Simulation summary

## Cs2CdHgCl6 (#225)
LDA results
volume: 27 Å³ per atom

## ordered Hf0.75Zr0.25N (#47), neutral carbon in an interstitial position, periodic cell with 32 atoms
r²SCAN results
density of states within about 0.4 eV of the Fermi level: 0.269 states/eV per atom

## HfZr4TiN6 (#8)
PET-MAD-S 1.6 (machine-learned potential) results
bulk modulus: 238 GPa

## (11-20) ordered Cd0.4Zn0.6S surface (#160), film thickness 3.9 Å
PBEsol results
mean distance to the nearest neighbour: 2.282 Å
distance between the film's outermost nuclei: 2.516 Å
shortest distance between two atoms: 2.235 Å